Simulation summary

Compound & Space group & Functional & Result \\
\hline
rhombohedral PuY3Cs3O8 & R-3m & r2SCAN+U & Vzz(Cs) -20.5 ×10²¹ V/m²; asymmetry parameter of the electric field gradient at Cs 0.30; magnitude of e²qQ/h at the Cs site 1.70 MHz; maximum cesium nuclear quadrupole resonance (NQR) frequency 0.361 MHz; Vzz(Y) 11.0 ×10²¹ V/m²; asymmetry parameter of the electric field gradient at Y 0.00 \\
tetragonal Sn4AgPd3Sr2 & P-4m2 & r2SCAN meta-GGA & Vzz(Sr) 1.61 ×10²¹ V/m²; asymmetry parameter of the electric field gradient at Sr 0.37; magnitude of e²qQ/h at the Sr site 11.9 MHz; maximum strontium nuclear quadrupole resonance (NQR) frequency 1.96 MHz; Vzz(Ag) 2.05 ×10²¹ V/m²; asymmetry parameter of the electric field gradient at Ag 0.00 \\
orthorhombic ScAgSrSe2S & Cmcm & r2SCAN meta-GGA & Vzz(Sc) 1.62 ×10²¹ V/m²; asymmetry parameter of the electric field gradient at Sc 0.10; magnitude of e²qQ/h at the Sc site 8.59 MHz; maximum scandium nuclear quadrupole resonance (NQR) frequency 1.84 MHz; Vzz(Se) 7.62 ×10²¹ V/m²; asymmetry parameter of the electric field gradient at Se 0.43 \\
Hg2ZnF8 & P-1 & r2SCAN+rVV10 & Vzz(Zn) -2.51 ×10²¹ V/m²; asymmetry parameter of the electric field gradient at Zn 0.41; magnitude of e²qQ/h at the Zn site 7.39 MHz; maximum zinc nuclear quadrupole resonance (NQR) frequency 2.15 MHz \\
orthorhombic CuCeBaSeS2 & Cmcm & r2SCAN+rVV10 & Vzz(Ba) 4.07 ×10²¹ V/m²; asymmetry parameter of the electric field gradient at Ba 0.65; magnitude of e²qQ/h at the Ba site 23.2 MHz; maximum barium nuclear quadrupole resonance (NQR) frequency 12.4 MHz; Vzz(Cu) -2.25 ×10²¹ V/m²; asymmetry parameter of the electric field gradient at Cu 0.55 \\
orthorhombic Al3Ir2La & Cmcm & r2SCAN meta-GGA & Vzz(La) -13.0 ×10²¹ V/m²; asymmetry parameter of the electric field gradient at La 0.32; magnitude of e²qQ/h at the La site 64.6 MHz; maximum lanthanum nuclear quadrupole resonance (NQR) frequency 13.7 MHz \\
hexagonal RuTiAs & P-62m & r2SCAN meta-GGA & Vzz(Ti) -2.04 ×10²¹ V/m²; asymmetry parameter of the electric field gradient at Ti 0.39; magnitude of e²qQ/h at the Ti site 12.2 MHz; maximum titanium nuclear quadrupole resonance (NQR) frequency 2.58 MHz; Vzz(Ru) -3.06 ×10²¹ V/m²; asymmetry parameter of the electric field gradient at Ru 0.76 \\
tetragonal SnMg2AgSe4 & I-42m & r2SCAN+rVV10 & Vzz(Sn) -2.77 ×10²¹ V/m²; asymmetry parameter of the electric field gradient at Sn 0.00; Vzz(Se) 16.6 ×10²¹ V/m²; asymmetry parameter of the electric field gradient at Se 0.07 \\
YCo3Al2 & P6/mmm & r2SCAN meta-GGA & Vzz(Al) -2.55 ×10²¹ V/m²; asymmetry parameter of the electric field gradient at Al 0.00; magnitude of e²qQ/h at the Al site 9.05 MHz; maximum aluminum nuclear quadrupole resonance (NQR) frequency 2.71 MHz \\
Li3Ni(CO3)(PO4) & P21/m & r2SCAN+U & Vzz(P) 0.79 ×10²¹ V/m²; asymmetry parameter of the electric field gradient at P 0.79 \\
AuRhSnS3 & Cmcm & r2SCAN meta-GGA & Vzz(Rh) 4.17 ×10²¹ V/m²; asymmetry parameter of the electric field gradient at Rh 0.52; Vzz(Sn) -16.2 ×10²¹ V/m²; asymmetry parameter of the electric field gradient at Sn 0.33 \\
Ni7PdPt3 & P1 & r2SCAN meta-GGA & Vzz(Pd) -2.40 ×10²¹ V/m²; asymmetry parameter of the electric field gradient at Pd 0.77; magnitude of e²qQ/h at the Pd site 38.2 MHz; maximum palladium nuclear quadrupole resonance (NQR) frequency 10.5 MHz \\